trigonal As<sub>2</sub>BaBe<sub>2</sub> [P-3m1, No. 164] by r2SCAN+rVV10 => volume 20 Å³/atom
trigonal Mg<sub>30</sub>O<sub>40</sub>Zn<sub>8</sub>Zr [P3, No. 143] by hybrid DFT (HSE06) => calculated least direct gap 3.87 eV, calculated band gap with spin-orbit coupling 3.86 eV
Y2GeSi [P21/m] by DFT (r2SCAN) => shear modulus 66 GPa, Young's modulus 158 GPa
rhombohedral Ga<sub>3</sub>O<sub>7</sub>V [R3m, No. 160] by hybrid DFT (HSE06) => calculated least direct gap 5.02 eV, calculated band gap with spin-orbit coupling 4.99 eV